Simulation summary

Calculations on CuSnSb in F-43m with DFT-HSE06 yield a formation energy of 0.06 eV/atom.
With DFT-PBEsol, we obtain for Pb4SnSe4Te in R3m a formation energy of -0.49 eV/atom.
Calculations on V3Rh2 in C2/c with MACE-MPA-0 (machine-learned potential) yield a formation energy of -0.24 eV/atom.
With PET-OMAD-S (machine-learned potential), we obtain for SrCuAs in P63/mmc a formation energy of -0.81 eV/atom.
With DFT-PBEsol, we obtain for Ga2Al2B3P7 in R3m a formation energy of -0.22 eV/atom.
With DFT-r2SCAN, we obtain for Zr4ZnCdC2 in P-6m2 a formation energy of -0.64 eV/atom.
With DFT-PBEsol, we obtain for La2Li3AlGe4 in P-4m2 a formation energy of -0.65 eV/atom.
With DFT-PBEsol, we obtain for VWNi8 in Pmmm a formation energy of -0.07 eV/atom.